GGA-PBEsol run on HfSTe, 2D form, -1% biaxial strain in its plane finished: electronic DOS in a window of about ±0.2 eV centered on the Fermi energy = 0.266 states/eV per atom, total energy per atom referenced to zero strain = 2.233 meV/atom, average in-plane stress σ2D (+ tensile, − compressive) = -0.723 N/m